Calculated properties

| Formula | Space group | System | Functional | Remark | Result |
|---|---|---|---|---|---|
| alpha-quartz silica | P3221 | N_O-P_Si, charge -1, spin 1/2, about C1 symmetry, nucleus: P with 1 N at 1.56 Å and 3 O at 1.65 to 1.79 Å, part of the defect and with the most spin | HSE06 hybrid DFT | this charge is never the stable one | Voronoi atomic spin population ρ 0.487 electrons; l = 0 projected spin population in the atom's PAW sphere 0.127 electrons; Np↑ − Np↓ in the atom's PAW sphere 0.173 electrons; integrated d spin density inside the atomic PAW sphere 0.032 electrons |
| fluorinated monoclinic HfO2(001) surface with 7.6 bridging F atoms per nm² | - | Hf atom (bonded to 4 Cl, and to O and F of the surface) of intact adsorbed HfCl4, adsorbed at an areal density of 0.95/nm² | r2SCAN ΔSCF on r2SCAN+rVV10 geometries | its lab check passed, but had no case like this; one of several forms of this termination; the surface is metastable, as it has a lower form; its calibration, in a metal, may not carry over; less sure for a transition metal in a compound | hafnium 4f7/2 ionisation energy referred to the adsorbate-free surface's vacuum level after calibration against a single measured line 23.04 eV |
| amorphous In-Ga oxide (In:Ga = 2:1) | - | In atom (neighbours O at 2.05, 2.08, 2.15, 2.17 and 2.25 Å; nearest metal Ga at 3.01 Å; 2.56 Å from the defect) at interstitial H (charge +1; as a hydroxyl; nearest metals In at 2.5 Å, In at 2.6 Å, Ga at 2.6 Å, In at 2.6 Å and In at 2.7 Å) | LAK ΔSCF on r2SCAN geometries | not checked against measurements; a learned potential made the glass; without the cell's charged background, about 0.2 eV higher per unit of positive charge | EB(In 3d) − ⟨EB(In 3d, defect-free film)⟩ 0.34 eV |
| the aqueous cleavage of the Si-Si bond of SiH2(SiH3)-SiH3 (a cluster model of silicon) by acid hydrolysis with H3O⁺ | - | 3 further explicit waters, etchant at 1 mol/L, direct path with no adduct | DLPNO-CCSD(T)/CBS//B3LYP-D4 plus ωB97M-V/SMD solvation | this method missed its lab check; probably too high, as the hydronium must stay beside the bond | G(reactant complex) − G(separated reactants) at 25 °C 38.2 kJ/mol; ΔG‡ relative to separated reactants (Si-O forming, Si-Si breaking, 2 H transfers, 25 °C) 193.4 kJ/mol; Gibbs energy ΔG of the post-reactive complex relative to the reactants at infinite separation (25 °C) -10.7 kJ/mol |
| tetragonal (P42/nmc) ZrO2 with Zn on 3.12% of the cation sites and compensating vacancies on 1.56% of the O sites | - | clamped to the polar phase's (111) plane at -2% biaxial strain, in its own lowest orientation, one quasi-random Zr31ZnO63 cell | r2SCAN+rVV10 | not checked against measurements | ⟨ε∞⟩ 5.04 |
| In-Ga-O in the amorphous phase (In:Ga at. ratio 1:1) | - | O atom (bonded to 3 In and 1 Ga; 3.01 Å from the defect) at interstitial H (charge +1; as a hydroxyl; nearest metals Ga at 2.4 Å, In at 2.6 Å, Ga at 2.9 Å, In at 3.0 Å and In at 3.2 Å) | HSE06 on r2SCAN geometries | such values missed their lab check; a learned potential made the glass | ¹⁷O C_Q 2.28 MHz |
| polar orthorhombic (Pca21) HfO2 with Al on 12.5% of the cation sites, Ti on 6.25% of the cation sites and compensating vacancies on 3.12% of the O sites | - | stress-free, one quasi-random Hf26Al4Ti2O62 cell, uniform polarization reversal with the polar and spacer layers swapping roles | r2SCAN meta-GGA | not checked against measurements; the polar phase is strongly distorted | end-point energy difference of the switching path (final minus initial) at fixed dopant arrangement 12.9 meV per formula unit; spontaneous polarization Ps (half the switched charge along c) 38.9 μC/cm2 |
| In–N hydrolysis (cluster: In(OH)F(H2O)-NHIn(OH)2(H2O), model for: InN, reagent and solvent: water) | - | hydrolytic cleavage in neat water with 3 additional explicit waters | ωB97M-V/C-PCM//B3LYP-D4 | this method missed its lab check; includes the metal's uptake of water; the metal may hold too few waters; forms with a further bridge, which can be much lower, were left out | G(reactant complex) − G(separated reactants) at 25 °C -50.5 kJ/mol; ΔG‡ (In–N cleavage, 25 °C, vs. separated reactants) 20.3 kJ/mol; Gibbs energy ΔG of the post-reactive complex relative to the reactants at infinite separation (25 °C) -63.0 kJ/mol |
| Rh5Si3 | Pbam | r2SCAN structure, axes c < a < b | HSE06 hybrid DFT | - | ρ₀λ product along a (constant mean free path approximation) 14.9 ×10⁻¹⁶ Ω m²; ρλ along the b axis at constant λ 27.7 ×10⁻¹⁶ Ω m²; c-axis ρ₀λ figure of merit in the constant-mean-free-path approximation 18.7 ×10⁻¹⁶ Ω m²; ρλ product (constant mean free path, from the direction-averaged conductivity) 19.2 ×10⁻¹⁶ Ω m² |
| gas-phase dissociative electron attachment e⁻ + ZnEt(OH) → ZnEt⁻ + OH | - | - | B2GP-PLYP-D3(BJ)//ωB97X-D3(BJ) | not checked against measurements | reaction threshold energy from thermochemistry at 0 K 3.58 eV |
| isolated neutral Co–Zn diatomic system | - | lowest-energy electronic solution found, vs. two non-interacting atoms | scalar-relativistic Hartree-Fock | not checked against measurements | pair potential V(r) at r = 1.2 Å 40.66 eV; pair potential V(r) at r = 1.3 Å 26.80 eV; pair potential V(r) at r = 1.4 Å 18.17 eV; pair potential V(r) at r = 1.5 Å 12.68 eV; pair potential V(r) at r = 1.6 Å 9.092 eV; pair potential V(r) at r = 1.8 Å 5.120 eV |
| gaseous Zr(NMe2)(OH)3 | - | name: (dimethylamido)trihydroxozirconium | PBE0-D3(BJ)//ωB97X-D3(BJ) | not checked against measurements | vertical ionization energy 7.88 eV; adiabatic ionization energy (AIE) 7.22 eV |
| aqueous cleavage of the Zr-O bond of Zr(OH)3-OSi(OH)3 (a cluster model of a silicate of Zr) by acid hydrolysis with H3O⁺ | - | 3 extra explicit H2O, [etchant] = 1 M, hydrolysis pathway | PBE0-D3(BJ)/SMD//B3LYP-D4 | this method missed its lab check; the change with temperature is unreliable; the metal has fewer neighbors than in many solids, so may react far more easily than its film; the metal may hold too few waters; ωB97M-V's barriers on metals are below measured ones; forms with a further bridge, which can be much lower, were left out | log10(k_Eyring/s⁻¹) per bond at 80 °C with 1 mol/L etchant 4.7; log10(k_Eyring/s⁻¹) per bond at 160 °C with 1 mol/L etchant 6.0 |
| reaction HCl + In(OH)2(OInF2(H2O))(H2O) → InF2Cl(H2O) + In(OH)3(H2O) in water | - | 1 M in pure H2O, no dissociation, no explicit solvent waters | ωB97M-V/SMD//B3LYP-D4 | checked against only a few measurements | reaction free energy at 25 °C -41.2 kJ/mol; reaction energy (electronic, no ZPE or thermal corrections) -28.7 kJ/mol |
| gaseous GeMeI | - | name: iodo(methyl)germanium | ωB97M-V//ωB97X-D3(BJ) | not checked against measurements | vertical ionization energy 8.71 eV; adiabatic ionization energy (AIE) 8.45 eV; electron affinity (adiabatic) 1.27 eV |
| wurtzite AlN with B on 4.17% of the cation sites | - | (0001) film at +3% biaxial strain, one quasi-random Al46B2N48 cell, uniform polarization reversal through the layered hexagonal structure | r2SCAN+rVV10 | this method missed its lab check; real films switch at far lower fields | intrinsic coercive field from max. dE/dP along the path, forward switching 25.8 MV/cm; theoretical intrinsic coercivity from the steepest slope of the polarization-reversal path, backward 25.9 MV/cm |